At the transition-state theory on RPBE with r²SCAN+rVV10's prefactor level, a single Cu adatom on the Ta(110) surface whose outermost layer is one-quarter Ag (remark: not checked against measurements; the added element's arrangement is assumed; the prefactor is assumed, and may be tenfold off) shows a rate per path of the adatom exchange mechanism with a surface-layer atom at 25 °C of 29 s⁻¹, a rate per path of the adatom exchange mechanism with a surface-layer atom at 100 °C of 4300 s⁻¹, a rate per path of the adatom exchange mechanism with a surface-layer atom at 250 °C of 1.3e+06 s⁻¹ and a rate per path of the adatom exchange mechanism with a surface-layer atom at 400 °C of 3e+07 s⁻¹.

According to RPBE//r²SCAN+rVV10, the etch step *Ga + *OH + HCl(g) → *Ga-Cl + H2O(g) (HCl turning OH into H2O) on OH- and H-covered (10$\bar{1}$0) face of GaN (one OH on each topmost gallium, one H on each topmost nitrogen) (0.99 nm² surface cell) (remark: not checked against measurements; a higher saddle may lie on the way; the saddle covers only a later part of the step; the saddle covers only part of the step) has a transition-state energy relative to the adsorbed products of 0.65 eV.

According to r²SCAN+rVV10, monolayer Ga$_{2}$Se$_{3}$ in the α-In$_{2}$Se$_{3}$ structure (at -1% biaxial strain, uniform polarization reversal at fixed lattice, starting with the fourfold metal below and sixfold above, s is the path length over all atoms) (remark: not checked against measurements) has a ΔV at s = 2.23 Å (vacuum above minus vacuum below) of 0.00 V.

At the rev-vdW-DF2 level, adsorbed W(CO)$_{6}$ on bare Co(0001) (molecular adsorption, coverage 1.19 nm⁻²) (remark: at best metastable, as a reacted form is lower in r2SCAN+rVV10) shows a shortest bond from adsorbate C to surface Co of 1.82 Å.

According to transition-state theory on HSE06-D3(BJ)//r²SCAN+rVV10, the reaction Ru(tmm)(CO)3 → Ru(tmm)(CO)2* + CO (Ru(tmm)(CO)3 = tricarbonyl(trimethylenemethane)ruthenium) at a full inhibitor layer of (dimethylamino)trimethylsilane (bound by SiMe3(NMe2) + H* → SiC3H9* + C2H7N; 3.0 per nm²), less one molecule per cell, on hydroxylated monoclinic ZrO$_{2}$ ($\bar{1}$11) surface with a bridging OH density of 4.5 nm⁻² (1.33 nm² periodic slab, gas held at 10 Pa) (remark: not checked against measurements; an unconfirmed saddle; with estimated vibrations) has an Arrhenius activation energy for reaction from the adsorbed state (250 °C) of 1.93 eV, a log10 of the surface reaction rate constant relative to the adsorbed state, k in s⁻¹, T = 250 °C of -5.9, a log10(k_−1/s⁻¹) for the reverse step at 250 °C of 9.6 and a log10 of the reaction probability per surface collision at 250 °C of -15.2.

At the LAK on r²SCAN geometries level, a Zn atom (neighbours O at 1.89, 1.89, 1.97 and 2.27 Å; nearest metal Zn at 2.52 Å; 2.69 Å from the defect) at an O vacancy (charge +1; the missing O was bonded to 1 Ga and 3 Zn; nearest metals Ga at 1.7 Å, Zn at 1.9 Å, Zn at 2.2 Å, Zn at 2.7 Å and Zn at 3.3 Å) in amorphous Ga-Zn-O with Ga:Zn = 1:5 (remark: not checked against measurements; a learned potential made the glass; the structure isn't a minimum in HSE06; the isotropic part lacks core polarization; this form is never the stable one in HSE06) shows a ⁶⁷Zn Fermi contact coupling constant of -7.5 MHz, a ⁶⁷Zn hyperfine principal value (smallest in magnitude) of -7.0 MHz, a zinc-67 principal hyperfine parameter A of intermediate magnitude of -7.6 MHz and a largest-magnitude principal value of the ⁶⁷Zn hyperfine tensor of -8.0 MHz.

At the HISS level, interstitial oxygen close to the interface of o-HfO$_{2}$(100) with amorphous SiO$_{2}$ (6.2 Å into the amorphous SiO2 from interface 2, bonded to 2 Si at charge 0, bonded to 2 Si at charge -2, Fermi level at the VBM of orthorhombic HfO2, against O2 molecules) (remark: one site in one model; its depth differs with its charge; not checked against measurements) shows a formation energy of the -2 charge state of 8.96 eV.

At the LDA level, Al$_{0.83}$Sc$_{0.17}$N (wurtzite), In content 4.17% of cation sites (zero external stress, random alloy modelled by one Al$_{38}$Sc$_{8}$In$_{2}$N$_{48}$ SQS, no domain walls) (remark: not checked against measurements) shows an elastic modulus C11 of 335 GPa, an elastic modulus C12 of 148 GPa, an elastic modulus C13 of 129 GPa, an elastic modulus C33 of 276 GPa and an elastic modulus C44 of 100 GPa.

At the PBE0-D3(BJ)/SMD//B3LYP-D4 level, hydrolytic Si–N scission by liquid H2O in a Si(NH$_{2}$)$_{2}$F-NH$_{2}$ cluster representing silicon nitride (3 additional explicit water molecules, pure water, associative pathway, not the lowest one found) (remark: this method missed its lab check; ωB97M-V's Si-N barriers are far below those from measured etch rates) shows a ΔG‡ at 25 °C (maximum rise in G from the reactants or any prior minimum) of 54.9 kJ mol⁻¹.

At the r²SCAN level, the asymmetric 52.2° Σ75 (3 $\bar{4}$ 0)/(2 $\bar{1}$1 10) grain boundary of CsCl-type NiAl with interstitial carbon (rank 56 among 108 sites, lowest MLIP energy first, solute density 0.81 nm⁻²) (remark: not checked against measurements) shows an energy of segregation from the most favourable site in bulk NiAl (negative if exothermic) of -0.85 eV.

At the RPBE//rev-vdW-DF2 level, Cl abstraction from adsorbed cyclo[CH(SiCl)CHCHCHCH] giving adsorbed cyclo[CH(Si)CHCHCHCH] and adsorbed Cl on Si-terminated C54-TiSi$_{2}$(111) shows a forward activation barrier from the adsorbed reactant of 0.99 eV.

At the DD-PBE0 level, O at an interstitial site in low-density amorphous InGaZnO$_{4}$, ρ = 5.24 g cm⁻³ (site relaxing to a peroxide at q = 0, d(O–In) = 2.15, 2.43 Å on the first O and 2.15, 2.23 Å on the second, E$_{F}$ = E$_{CBM}$, μ_O = ½E(O$_{2}$)) (remark: a learned potential made the glass; not checked against measurements, and a related check on crystals missed; one site in one model) shows an energy required to form the defect in charge state 0 of 0.83 eV.

According to rev-vdW-DF2//r²SCAN+rVV10, the reaction [C2H3O2]* + Ru(EtCp)(dmpd) → dmpd* + [C2H3O2]Ru(EtCp)* (Ru(EtCp)(dmpd) = (2,4-dimethylpentadienyl)(ethylcyclopentadienyl)ruthenium) at a full inhibitor layer of acetic acid (bound by AcOH → C2H3O2* + ½ H2; 5.6 per nm²) on bare TiN(100) (1.78 nm² cell) (remark: not checked against measurements; from a constrained structure, not a true saddle) has an apparent activation energy relative to the separated reactants of 5.38 eV.

At the LAK on r²SCAN geometries level, an O atom (bonded to 4 In; 2.66 Å from the defect) at an O vacancy holding one H (charge +1; as H on metal; the missing O was bonded to 4 In; nearest metals In at 2.1 Å, In at 2.1 Å, In at 2.4 Å, In at 2.5 Å and In at 3.6 Å) in amorphous In-Zn-O with In:Zn = 1:1 (remark: such values missed their lab check; a learned potential made the glass) shows a ¹⁷O quadrupolar coupling constant C_Q of 2.01 MHz.

According to LDA, RP Ca$_{2}$HfO$_{4}$ ((001) film at 0% biaxial strain, space group Pbca, the ideal Ruddlesden-Popper cell's axes a ≤ b, single domain at 0 K and fixed strain) (remark: not checked against measurements) has a lowest principal static dielectric constant of 14.1, an intermediate principal component of the diagonalized static dielectric tensor of 19.8 and a largest principal static dielectric constant of 21.0.

According to LAK, the Sc-Au compound ScAu$_{4}$ (space group I4/m, tetragonal) (geometry optimized at the r²SCAN level) has a Sharvin conductance per unit area through the (001) plane of 0.422 ×10¹⁵ S/m², a Sharvin conductance per unit area through the (100) plane of 0.443 ×10¹⁵ S/m², a Sharvin conductance per unit area through the (110) plane of 0.452 ×10¹⁵ S/m², a Sharvin conductance per unit area through the (101) plane of 0.452 ×10¹⁵ S/m² and a Sharvin conductance per unit area through the (111) plane of 0.462 ×10¹⁵ S/m².

According to PBE0-D3(BJ)//ωB97X-D3(BJ), gaseous OsF5⁻ (quintet, anion of: osmium pentafluoride) has an electronic energy of the triplet state with respect to the quintet state of 0.48 eV.

At the RPA@PBEsol//r²SCAN+rVV10 level, HfCl$_{4}$ on fluorinated α-Al$_{2}$O$_{3}$(0001) with 15.3 bridging F/nm² (molecular adsorption, coverage 0.73 nm⁻²) (remark: not checked against measurements) shows an energy of adsorption, negative when adsorption is favorable of -0.24 eV.

According to RPBE//r²SCAN+rVV10, the reaction Ga(OH)2* + F* → Ga vacancy + GaF(OH)2(g) at a top Ga atom (originally bonded to 3 F and 2 O) on fluorinated β-Ga2O3(010), with 11.6 F per nm² (1.37 nm² cell) (remark: not checked against measurements; the surface is metastable, as it has a lower form) has a desorption energy of the volatile etch product of 2.63 eV.

According to r²SCAN-D4//ωB97X-D3(BJ), the gas-phase dissociative ionization e⁻ + GaHI2 → GaI2 + H⁺ + 2 e⁻ (remark: not checked against measurements) has a thermodynamic threshold (T = 0 K) of 16.53 eV.

According to PBE0-D3(BJ)/SMD//B3LYP-D4, the aqueous oxidation of the Si-Ge bond of Si(GeH3)(OH)2-GeH3 (a cluster model of SiGe) by H2O2 with H3O⁺ (3 further explicit waters, etchant at 1 mol/L, its parts already together, multistep oxidation) (remark: this method missed its lab check) has a Gibbs free energy of association of the separated reactants into the reactant complex at 25 °C of -0.8 kJ mol⁻¹, a ΔG$_{TS1}$ vs. isolated reactants (Si–O bond making plus 2 H transfers, T = 25 °C) of 52.7 kJ mol⁻¹, a G$_{rel}$ of the intermediate (adduct, 25 °C, separated reactants as reference) of 47.4 kJ mol⁻¹, a Gibbs energy at 25 °C of the 2nd TS (forming bond Ge–O, breaking bonds Si–Ge and O–O, one hydrogen transfer) minus that of the separated reactants of 64.0 kJ mol⁻¹ and a ΔG(separated reactants → product complex) at 25 °C of -453.7 kJ mol⁻¹.

At the rev-vdW-DF2 level, solid Zn(C11H25NPSe)2 (C11H25NPSe has SMILES CC(C)N=P([Se-])(C(C)(C)C)C(C)(C)C) (molecular crystal, space group P21) shows a mean Zn–Se bond distance of 2.565 Å, a mean Zn–N bond distance of 1.983 Å, an intermolecular d$_{min}$(C···H) of 2.69 Å, a smallest intermolecular H–H separation of 2.15 Å and a smallest intermolecular C–C separation of 3.40 Å.

At the B3LYP-D4/C-PCM level, the intermediate in the aqueous cleavage of the Si-O bond of Si(OSiH3)F2-OSiH3 (a cluster model of SiO2) by OH⁻ with N(CH3)4⁺ (3 further explicit waters, etchant at 1 mol/L, its parts already together, associative path; at this point: adduct) shows a Si–O(leaving group) distance of 1.661 Å.

At the DD-PBE0 on HSE06 geometries level, a F$_{i}$-N$_{C}$ pair in 4H-SiC (polytype 4H, quasicubic (k) C lattice site, defect charge +1, total spin 1/2, point group ≈ Cs) (remark: this charge is never the stable one) shows a total carbon spin population of 0.27 electrons, a total fluorine spin population of 0.08 electrons, a total nitrogen spin population of 0.61 electrons and a total silicon spin population of 0.04 electrons.

According to r²SCAN+rVV10 on rescaled rev-vdW-DF2 geometries, Mo in place of one Si atom 4.2 Å below the Ru/Si-terminated CsCl-type RuSi(110) surface (remark: the same calculation in rev-vdW-DF2 missed its lab check on pure metals) has a Mo-for-Si substitution energy vs. solid molybdenum and silicon of 2.30 eV.

At the r²SCAN level, an O atom (of a hydroxyl; neighbours Ga at 1.99 Å (which has 5 O), Ga at 2.00 Å (4 O), In at 2.44 Å (6 O); H at 0.970 Å; 0.97 Å from the defect) at interstitial H (charge +1; as a hydroxyl; nearest metals Ga at 2.5 Å, Ga at 2.6 Å, In at 2.9 Å, In at 3.3 Å and Zn at 3.5 Å) in non-crystalline In–Ga–Zn oxide with [In]:[Ga]:[Zn] = 1:3:2 (remark: not checked against measurements; a learned potential made the glass; without the cell's charged background, about 0.2 eV higher per unit of positive charge; with the core hole its sign may differ) shows an initial-state chemical shift of the O 1s binding energy from its mean in the defect-free film of 1.52 eV and a defect-induced initial-state shift in the O 1s binding energy of the same atom of 1.85 eV.

According to LDA, monoclinic (P21/c) ZrO2 with Al on 6.25% of the cation sites and Ta on 6.25% of the cation sites (clamped to the polar phase's (001) plane at +2% biaxial strain, in its own lowest orientation, one quasi-random Zr28Al2Ta2O64 cell) (remark: not checked against measurements) has an average clamped static dielectric constant of 19.6, an out-of-plane static dielectric constant at constant strain, long and twofold axes lying in the film plane of 22.1, a mean optical dielectric constant of 5.24, a lowest principal low-frequency permittivity at constant strain, electronic plus ionic of 16.6, an intermediate principal low-frequency dielectric constant at constant strain, ionic plus electronic of 20.1 and a maximum principal static dielectric constant, strain-clamped of 22.1.

At the ωB97X-D3(BJ) level, gaseous Nb(SH)2⁻ (quintet, anion of: bis(sulfanyl)niobium) (remark: a ground state's spin is unsure) shows a Nb(center)–S(ligand) distance of 2.460 Å and a θ(S–Nb–S) of 145 °.

According to r²SCAN+rVV10, an F atom (bonded to W; one of 4 alike) of intact adsorbed WF6 on Mo(110) surface with a 1/2 ML (2×1) oxygen overlayer in threefold sites (areal coverage of 0.89 per square nanometer) has a bond length d(F-W) of 1.87 Å and a height above the topmost non-hydrogen atom of the adsorbate-free surface of 2.2 Å.

At the harmonic transition-state theory on r²SCAN+rVV10//rev-vdW-DF2 level, SiBrCl$_{2}$_ads → SiBrCl_ads + Cl_ads on silicon-terminated NbSi$_{2}$(10$\bar{1}$2) (remark: the same calculation in rev-vdW-DF2 missed its lab check on barriers) shows a decadic logarithm of the forward rate coefficient in s⁻¹ at 200 °C of 9.8, a decadic logarithm of the forward rate coefficient in s⁻¹ at 300 °C of 10.3, a decadic logarithm of the forward rate coefficient in s⁻¹ at 400 °C of 10.6 and a log10 of the reverse rate coefficient in s⁻¹ per surface site at 300 °C, for unit coverages of the reacting species of 6.7.

At the ωB97M-V/SMD//B3LYP-D4 level, Ga-As bond oxidation in an aqueous medium with HO$_{2}$⁻ as the oxidant (GaAs represented by a Ga(OH)$_{2}$(H$_{2}$O)-AsH$_{2}$ cluster) (3 extra explicit H2O, [etchant] = 1 M, multistep oxidation pathway) (remark: this method missed its lab check; probably too high, as this functional overestimates saddles with a long O-O bond; includes the metal's uptake of water; the metal may hold too few waters) shows a Gibbs energy of the first transition state relative to the separated reactants (As-O forms, O-O breaks and 2 H transfers, 25 °C) of 61.4 kJ/mol.

At the ωB97X-D3(BJ) level, gaseous GeMe3(OtBu)⁺ (doublet, cation of: (tert-butoxy)trimethylgermane) shows a Ge(center)–C(ligand) distance of 1.928 Å, a Ge–O distance of 1.969 Å, a smallest C–Ge–C bond angle of 115 °, a θ$_{max}$(C–Ge–C) of 117 °, a smallest C–Ge–O bond angle of 97 ° and a θ$_{max}$(C–Ge–O) of 104 °.